Calculated properties

crystal  system  theory  remark  A_iso(¹⁷⁷Hf) [MHz]  ¹⁷⁷Hf anisotropic hyperfine parameter b (A∥ = a + 2b) [MHz]
ferroelectric orthorhombic hafnium oxide  H in an interstitial position paired with substitutional Mg on the Hf site (H_i–Mg_Hf), charge 0, spin 1/2, about C1 symmetry, nucleus: Hf with 7 O at 2.02 to 2.27 Å, 2.27 Å from the atom with the most spin  DD-PBE0 on HSE06 geometries  this charge is never the stable one; the electron may be partly the host's own; the isotropic part lacks core polarization  -14.3  -0.56